DFT results

- Cs3LaY2S6 (C2/m): r²SCAN+rVV10 √⟨u²⟩ per Cartesian component for Cs at 0 K 0.046 angstrom, √⟨u²⟩ per Cartesian component for La at 0 K 0.037 angstrom, √⟨u²⟩ per Cartesian component for Y at 0 K 0.040 angstrom, √⟨u²⟩ per Cartesian component for S at 0 K 0.053 angstrom
- MgSnTeO6 (P-31c): DFT-r2SCAN √⟨u²⟩ per Cartesian component for Mg at 0 K 0.048 angstrom, √⟨u²⟩ per Cartesian component for Sn at 0 K 0.029 angstrom, √⟨u²⟩ per Cartesian component for Te at 0 K 0.027 angstrom, √⟨u²⟩ per Cartesian component for O at 0 K 0.051 angstrom
- BaO₂ (C2/c): DFT-r2SCAN √⟨u²⟩ per Cartesian component for Ba at 0 K 0.037 angstrom, √⟨u²⟩ per Cartesian component for O at 0 K 0.071 angstrom
- Sr₃NF₃ (Pm3̄m): DFT-r2SCAN √⟨u²⟩ per Cartesian component for Sr at 0 K 0.042 angstrom, √⟨u²⟩ per Cartesian component for N at 0 K 0.060 angstrom, √⟨u²⟩ per Cartesian component for F at 0 K 0.071 angstrom